Calculated properties

Within AM05, monoclinic yttrium scandium gallium nitride YSc₄GaN₆ (space group Cm, No. 8) (cell parameters taken from YSc₄InN₆) is found to have a me* of 0.30 m_e.
tetragonal CaO₃Ti (-3% strain along [110], no Poisson relaxation) was studied in DFT-r2SCAN (remark: doubtful), where its me* equals 0.90 m_e.
Within WC, a 2D sheet of lead bismuth selenide PbBi₂Se₄ (uniaxial strain εyy = +2%, y in-plane and ⊥ shortest lattice vector) is found to have a me* of 0.11 m_e.
Within GLLB-SC, ZnCdSeTe (space group Pmm2) is found to have a me* of 0.10 m_e.
La3YO6 (space group P3m1) (+1% biaxial strain in the (0001) plane, other dimensions held) was studied in DFT-PBE (remark: doubtful), where its me* equals 1.26 m_e.
tetragonal B₂LiNaO₄ (space group I4̄, No. 82) was studied in DFT-PBE, where its me* equals 0.64 m_e.
Within DFT-PBEsol, cubic hafnium nickel germanide HfNiGe (space group F4̄3m, No. 216) is found to have a me* of 0.61 m_e.
rhombohedral indium aluminum oxide In₃AlO₆ (space group R3, No. 146) (uniaxial strain ∥ [0001]: -0.8%) was studied in DFT-PBE, where its me* equals 0.20 m_e.